Computed values

I⁻ production by DEA to gas-phase HfCl3I with HfCl3 as the neutral fragment
functional: ωB97M-V//ωB97X-D3(BJ)
remark: not checked against measurements
thermochemical threshold energy at 0 K: 0.67 eV

reaction Si2Cl6* → 2 SiCl3* on Si-terminated C54-TiSi2(111)
functional: harmonic transition-state theory on rev-vdW-DF2
remark: this method missed its lab check on barriers; only an estimate, as no saddle converged
log10 of the forward rate constant in s⁻¹ (200 °C): 4.9
log10 of the forward rate constant in s⁻¹ (300 °C): 6.3
log10 of the forward rate constant in s⁻¹ (400 °C): 7.4
log10 of the backward rate constant in s⁻¹ (300 °C, per site at unit coverages): -5.2
log10 of the reaction probability per collision from the gas (300 °C): -6.8

NiSi2(111) slab with one Ag atom substituted at the Ni site 3.8 Å below its Si-terminated surface
functional: BEEF-vdW on rescaled rev-vdW-DF2 geometries
remark: the same calculation in rev-vdW-DF2 missed its lab check on pure metals; metastable, as a structure with a displaced host atom lies lower
substitution energy (Ag taken from solid Ag, Ni returned to ferromagnetic solid Ni): 3.55 eV

the reaction Ir(CH2CHCHCH2)Cp(g) + 47/2 N2O(g) → Ir(s) + 9 CO2(g) + 47/2 N2(g) + 11/2 H2O(g)
functional: optB88-vdW//rev-vdW-DF2
remark: this method missed its lab check, putting depositions too far uphill
electronic reaction energy: -59.11 eV
reaction free energy with each gas at 1 bar (200 °C): -69.78 eV
reaction free energy with each gas at 1 bar (300 °C): -71.79 eV
reaction free energy with each gas at 1 bar (400 °C): -73.85 eV

NiO(100) at zero adsorbate coverage, reaction Ni* + 2 Hacac(g) → Ni vacancy holding 2 H + Ni(acac)2(g) at a top Ni atom (originally bonded to 5 O), cell area 1.38 nm²
functional: r2SCAN+rVV10
remark: this method missed its lab check on which materials etch; another spin state is close in energy
overall reaction energy per atom removed: -0.03 eV

aqueous oxidation of the Si-Si bond of SiH-Si across the dimer of a nine-atom cage cut from Si(100) and capped with H (a cluster model of silicon) by HO2⁻, 3 more waters included explicitly, 1 mol dm⁻³ etchant, oxidation proceeds stepwise
functional: ωB97M-V/C-PCM//B3LYP-D4
remark: this method missed its lab check
Gibbs energy barrier at 25 °C (largest rise from the reactants or any minimum reached first): 39.8 kJ/mol
log10 of the Eyring rate per bond in s⁻¹ (25 °C, 1 mol/L of etchant): 5.8

the gas-phase reaction GaBr3(AsH3) → GaBr3 + AsH3
functional: ωB97M-V//PBE0-D3(BJ)
remark: this method missed its lab check
bond dissociation enthalpy at 298 K: 44.6 kJ/mol
Gibbs energy of reaction at 298 K and 1 bar: 3 kJ/mol
Gibbs energy of reaction at 500 K and 1 bar: -27 kJ/mol
Gibbs energy of reaction at 700 K and 1 bar: -57 kJ/mol

gas-phase ion-pair formation e⁻ + SiF3(NMe2) → SiF2(NMe2)⁺ + F⁻ + e⁻
functional: ωB97M-V//ωB97X-D3(BJ)
remark: not checked against measurements
thermochemical threshold energy at 0 K: 10.67 eV

diamond cubic Si [Fd-3m], interstitial Y, charge +2, spin 1/2, about C3v symmetry, nucleus: Y with 10 Si at 2.55 to 2.87 Å, part of the defect and with the most spin
functional: DD-PBE0 on HSE06 geometries
net spin on the atom (in its Voronoi cell): 0.167 electrons

L21 YAg2In, crystal structure from r2SCAN
functional: HSE
product ρλ of resistivity and mean free path (constant mean free path): 17.3 ×10⁻¹⁶ Ω m²

decomposition of chemisorbed or physisorbed Sc(C2H5)Cl2 to surface-bound Sc(C2H4)Cl2 and H on Al/Sc-terminated Al3Sc(111)
functional: r2SCAN+rVV10//rev-vdW-DF2
remark: the same calculation in rev-vdW-DF2 missed its lab check; the barrier may be too low, as DFT didn't follow the whole path
activation barrier from the adsorbed reactant: 0.85 eV

cubic aluminum phosphide, Zn on the Al site, N_defect = 1e20 cm^-3, charge state -1, free-carrier scattering omitted
functional: HSE06 (partly with r2SCAN force constants) + T-matrix and Boltzmann transport
remark: the same calculation in r2SCAN missed its lab check on dopants that give free carriers; the defect's scattering is probably a little low
lattice thermal conductivity at 200 K: 80.9 W/(m K)
lattice thermal conductivity at 400 K: 43.4 W/(m K)
lattice thermal conductivity at 600 K: 30.3 W/(m K)

antipolar Pbca HfO2 with cation-site fractions of 6.25% Mo and 3.12% compensating vacancies, relaxed lattice parameters and positions (zero stress), one Hf29Mo2O64 SQS, no configurational averaging
functional: r2SCAN+rVV10
volume per cation site: 32.62 Å³

bare TiN(100), reaction Hf(NMe2)4 → C8H23HfN4* + H* (by C-H scission, with the H going to the surface's N; Hf(NMe2)4 = tetrakis(dimethylamido)hafnium), 1.16 nm² cell
functional: RPBE//r2SCAN+rVV10
remark: r2SCAN+rVV10 missed its lab check on barriers; crowded by its periodic images
activation barrier (from the adsorbed state): 1.50 eV
transition-state energy (relative to the separated reactants): 2.18 eV

gallium zinc oxide (amorphous, 1 Ga per 1 Zn), O atom (neighbours Ga at 1.80 Å (which has 4 O), Zn at 1.94 Å (5 O), Zn at 1.96 Å (4 O)), defect-free, melt-quenched sample 2
functional: HSE06 ΔSCF on r2SCAN geometries
remark: not checked against measurements; a learned potential made the glass
core-level O 1s binding-energy shift (relative to its element's mean in the defect-free film): -0.33 eV

gaseous SiMeI3⁻, doublet, anion of: triiodo(methyl)silane
functional: ωB97X-D3(BJ)
Si-C distance: 1.887 Å
shortest Si-I distance (center to ligand): 2.515 Å
longest Si-I distance (center to ligand): 2.654 Å
smallest C-Si-I angle: 97 degrees
largest C-Si-I angle: 101 degrees
smallest I-Si-I angle: 106 degrees